An O atom (bonded to 1 In, 1 Ga and 2 Zn at 1.97 to 2.14 Å) in a-InGaZnO₄ (cooling rate 3 K/ps) (sample 1, generated by quenching, no defect introduced) was studied in HSE06 on r2SCAN geometries (remark: such values missed their lab check; a learned potential made the glass), where its ¹⁷O quadrupolar coupling constant C_Q equals -1.35 MHz.